Simulation summary

Compound  Space group  Case  Method  Remark  Result
HfNI  R-3m  substitutional Zr impurity at the Hf site, 1 of 8 replaced  PBE+D3(BJ)  -  substitution energy E_sub 0.1 eV
PtCoAl  I4mm  -  LDA  doubtful: it includes the strain energy of another functional's geometry  E_form -0.5 eV atom⁻¹
Na3BP2  P21/c  Ge substituting for P (site 2 of 2), 1 in 8  MS2  doubtful: it includes the strain energy of another functional's geometry  substitution energy E_sub 2.3 eV
Al2Cu  P-3m1  substitutional Ag impurity at the Cu site, +2% biaxial strain in the (0001) plane (cubic {111}), 1 in 9 substituted  PBE  -  DOS within ~0.4 eV of EF 0.295 states/eV per atom